First-principles data

Within r2SCAN+rVV10, CsBeVTe$_{3}$ (space group P2$_{1}$/m, monoclinic) is found to have an electrons per atom (filled shells, Te 5p) of 4.6 and a band centre from the valence band top (filled shells, Te 5p) of -2.59 eV.

Within r2SCAN, Ce$_{2}$Co$_{15}$Al$_{2}$ (space group R$\bar{3}$m, rhombohedral) is found to have an electrons per atom (filled shells, Ce 5d) of 2.8, a band centre from the Fermi level (filled shells, Ce 5d) of -2.78 eV, an electrons per atom (filled shells, Ce 4f) of 1.1, a band centre from the Fermi level (filled shells, Ce 4f) of -0.86 eV, an electrons per atom (filled shells, Co 3d) of 7.8 and a band centre from the Fermi level (filled shells, Co 3d) of -2.65 eV.

Within r2SCAN, LaAuO$_{2}$ (space group R$\bar{3}$m, rhombohedral) is found to have an electrons per atom (filled shells, La 5d) of 1.1, a band centre from the valence band top (filled shells, La 5d) of -2.82 eV, an electrons per atom (filled shells, La 4f) of 0.2, a band centre from the valence band top (filled shells, La 4f) of -1.61 eV, an electrons per atom (filled shells, Au 5d) of 9.4 and a band centre from the valence band top (filled shells, Au 5d) of -2.20 eV.

Within r2SCAN+rVV10, Fr$_{2}$NaScCl$_{6}$ (space group Fm$\bar{3}$m, cubic) is found to have an electrons per atom (filled shells, Sc 3d) of 1.5, an electrons per atom (filled shells, Cl 3p) of 5.6 and a band centre from the valence band top (filled shells, Cl 3p) of -1.10 eV.

Ta$_{4}$CrMn$_{3}$ (space group P4/mmm, tetragonal) was studied in r2SCAN, where its electrons per atom (filled shells, Ta 5d) equals 4.0, its band centre from the Fermi level (filled shells, Ta 5d) equals -2.65 eV, its electrons per atom (filled shells, Cr 3d) equals 5.2, its band centre from the Fermi level (filled shells, Cr 3d) equals -1.69 eV, its electrons per atom (filled shells, Mn 3d) equals 6.0 and its band centre from the Fermi level (filled shells, Mn 3d) equals -1.84 eV.

Within r2SCAN+U, Ce3EuO4Cl4 (space group Pmm2) is found to have an electrons per atom (filled shells, Eu 4f) of 6.5, a band centre from the Fermi level (filled shells, Eu 4f) of -0.71 eV, an electrons per atom (filled shells, O 2p) of 4.7, a band centre from the Fermi level (filled shells, O 2p) of -3.63 eV, an electrons per atom (filled shells, Cl 3p) of 5.4 and a band centre from the Fermi level (filled shells, Cl 3p) of -4.15 eV.

Within r2SCAN+rVV10, B$_{6}$N$_{6}$H$_{10}$ (space group C2/c, monoclinic) is found to have an electrons per atom (filled shells, B 2p) of 1.6, a band centre from the valence band top (filled shells, B 2p) of -3.29 eV, an electrons per atom (filled shells, N 2p) of 4.2, a band centre from the valence band top (filled shells, N 2p) of -4.08 eV, an electrons per atom (filled shells, H 1s) of 0.7 and a band centre from the valence band top (filled shells, H 1s) of -4.08 eV.

Within r2SCAN, LaMgPdZn2 (space group Imm2) is found to have an electrons per atom (filled shells, Zn 3d) of 10 and a band centre from the Fermi level (filled shells, Zn 3d) of -7.39 eV.

Within r2SCAN, stillwellite-type strontium boroarsenate is found to have an electrons per atom (filled shells, O 2p) of 5.0 and a band centre from the valence band top (filled shells, O 2p) of -3.03 eV.

Within r2SCAN, La$_{5}$NiZn$_{2}$ (space group Pbam, orthorhombic) is found to have an electrons per atom (filled shells, Zn 3d) of 9.9 and a band centre from the Fermi level (filled shells, Zn 3d) of -7.04 eV.

Sc3WRu4 (space group R-3m) was studied in r2SCAN, where its electrons per atom (filled shells, Sc 3d) equals 1.8, its band centre from the Fermi level (filled shells, Sc 3d) equals -2.16 eV, its electrons per atom (filled shells, W 5d) equals 4.7, its band centre from the Fermi level (filled shells, W 5d) equals -3.25 eV, its electrons per atom (filled shells, Ru 4d) equals 7.4 and its band centre from the Fermi level (filled shells, Ru 4d) equals -2.34 eV.

Within r2SCAN, Zr3Ir2Si3 (space group Cmcm) is found to have an electrons per atom (filled shells, Zr 4d) of 3.1, a band centre from the Fermi level (filled shells, Zr 4d) of -2.32 eV, an electrons per atom (filled shells, Ir 5d) of 8.1, a band centre from the Fermi level (filled shells, Ir 5d) of -3.60 eV, an electrons per atom (filled shells, Si 3p) of 2.9 and a band centre from the Fermi level (filled shells, Si 3p) of -3.93 eV.

IrSi$_{3}$P$_{2}$ (space group P1, triclinic) was studied in r2SCAN, where its electrons per atom (filled shells, Ir 5d) equals 8.1, its band centre from the valence band top (filled shells, Ir 5d) equals -3.22 eV, its electrons per atom (filled shells, Si 3p) equals 2.6, its band centre from the valence band top (filled shells, Si 3p) equals -4.00 eV, its electrons per atom (filled shells, P 3p) equals 3.6 and its band centre from the valence band top (filled shells, P 3p) equals -3.96 eV.

Sc2NiSn2 (space group C2/m) was studied in r2SCAN, where its electrons per atom (filled shells, Sc 3d) equals 1.9, its band centre from the Fermi level (filled shells, Sc 3d) equals -1.83 eV, its electrons per atom (filled shells, Ni 3d) equals 8.9, its band centre from the Fermi level (filled shells, Ni 3d) equals -2.06 eV, its electrons per atom (filled shells, Sn 5s) equals 1.4 and its band centre from the Fermi level (filled shells, Sn 5s) equals -8.00 eV.

TiAu$_{3}$Zn (space group C2/m, monoclinic) was studied in r2SCAN, where its electrons per atom (filled shells, Ti 3d) equals 2.9, its band centre from the Fermi level (filled shells, Ti 3d) equals -1.86 eV, its electrons per atom (filled shells, Au 5d) equals 9.7, its band centre from the Fermi level (filled shells, Au 5d) equals -5.05 eV, its electrons per atom (filled shells, Zn 3d) equals 10 and its band centre from the Fermi level (filled shells, Zn 3d) equals -7.78 eV.

Ba3V(BO3)3 (space group R-3) was studied in r2SCAN+U, where its electrons per atom (filled shells, O 2p) equals 5.1 and its band centre from the valence band top (filled shells, O 2p) equals -3.84 eV.

Within r2SCAN+U, inverse weberite MnGaF$_{5}$·2H$_{2}$O is found to have an electrons per atom (filled shells, Mn 3d) of 5.1, a band centre from the valence band top (filled shells, Mn 3d) of -1.55 eV, an electrons per atom (filled shells, Ga 4s) of 0.4, a band centre from the valence band top (filled shells, Ga 4s) of -7.82 eV, an electrons per atom (filled shells, Ga 4p) of 0.5 and a band centre from the valence band top (filled shells, Ga 4p) of -5.65 eV.

Within r2SCAN+rVV10, BaCu$_{2}$Sb$_{4}$ (space group Fddd, orthorhombic) is found to have an electrons per atom (filled shells, Ba 5p) of 6.0, a band centre from the Fermi level (filled shells, Ba 5p) of -14.52 eV, an electrons per atom (filled shells, Cu 3d) of 9.8, a band centre from the Fermi level (filled shells, Cu 3d) of -3.30 eV, an electrons per atom (filled shells, Sb 5s) of 1.7 and a band centre from the Fermi level (filled shells, Sb 5s) of -9.73 eV.

Within r2SCAN+rVV10, C14H18N2O3S (space group P-1) is found to have an electrons per atom (filled shells, C 2p) of 2.7, a band centre from the valence band top (filled shells, C 2p) of -5.12 eV, an electrons per atom (filled shells, H 1s) of 0.7, a band centre from the valence band top (filled shells, H 1s) of -5.51 eV, an electrons per atom (filled shells, O 2p) of 4.5 and a band centre from the valence band top (filled shells, O 2p) of -4.08 eV.

Ca$_{3}$Au$_{4}$Al$_{2}$ (space group C2/m, monoclinic) was studied in r2SCAN, where its electrons per atom (filled shells, Au 5d) equals 9.7, its band centre from the Fermi level (filled shells, Au 5d) equals -4.99 eV, its electrons per atom (filled shells, Al 3p) equals 2.7 and its band centre from the Fermi level (filled shells, Al 3p) equals -2.80 eV.

C2H7MnO8P (space group P21/c) was studied in r2SCAN+U+rVV10, where its electrons per atom (filled shells, P 3p) equals 1.3, its band centre from the valence band top (filled shells, P 3p) equals -6.54 eV, its electrons per atom (filled shells, O 2p) equals 4.9 and its band centre from the valence band top (filled shells, O 2p) equals -4.64 eV.

Within r2SCAN+rVV10, Cs2K2HgBi2 (space group R-3m) is found to have an electrons per atom (filled shells, Cs 5p) of 6.0, a band centre from the valence band top (filled shells, Cs 5p) of -9.61 eV, an electrons per atom (filled shells, K 3p) of 6.0, a band centre from the valence band top (filled shells, K 3p) of -14.81 eV, an electrons per atom (filled shells, Hg 5d) of 9.9 and a band centre from the valence band top (filled shells, Hg 5d) of -7.14 eV.

Within r2SCAN, Ba$_{4}$AgAu$_{2}$ (space group Pnma, orthorhombic) is found to have an electrons per atom (filled shells, Ba 5p) of 6.0, a band centre from the Fermi level (filled shells, Ba 5p) of -14.46 eV, an electrons per atom (filled shells, Ag 4d) of 9.9, a band centre from the Fermi level (filled shells, Ag 4d) of -4.85 eV, an electrons per atom (filled shells, Au 5d) of 9.8 and a band centre from the Fermi level (filled shells, Au 5d) of -4.80 eV.

Hf$_{3}$FeGa$_{3}$Ge$_{2}$ (space group P$\bar{6}$2m, hexagonal) was studied in r2SCAN, where its electrons per atom (filled shells, Hf 5d) equals 3.1, its band centre from the Fermi level (filled shells, Hf 5d) equals -2.98 eV, its electrons per atom (filled shells, Fe 3d) equals 7.0, its band centre from the Fermi level (filled shells, Fe 3d) equals -1.90 eV, its electrons per atom (filled shells, Ga 4s) equals 1.0 and its band centre from the Fermi level (filled shells, Ga 4s) equals -7.65 eV.